Task: estimate the PBEsol result for Ni2 P2 Ti1 [P-3m1].
Answer: bulk modulus 175 GPa

Task: estimate the r2SCAN-L result for Mg6 S1 Se2 Te3 [Pm].
Answer: hole mass (harmonic mean over directions) 0.760 m_e